Simulation summary

## elementary step Ni(CH$_{2}$CHCH$_{2}$)$_{2}$* ⟶ Ni(CH$_{2}$CHCH$_{2}$)* + CH$_{2}$CHCH$_{2}$* on NiSi$_{2}$(111) (Si termination) precovered with 5.2 CH$_{3}$/nm², slab cell with a surface area of 1.15 nm²
rev-vdW-DF2 results
remark: the barrier may be too high, as the path starts above the reactants' lowest state; the saddle has no imaginary mode on a rigid slab
Ni-C separation at the saddle point for the dissociating bond: 2.54 Å
net charge on the adsorbate at the saddle point (Bader partitioning): -1.25 e
zero-point energy contribution to the forward activation barrier: -0.04 eV